First-principles data

TaNbV2O10 (space group Amm2) by HISS -> theoretical minimum vertical band gap 3.918 eV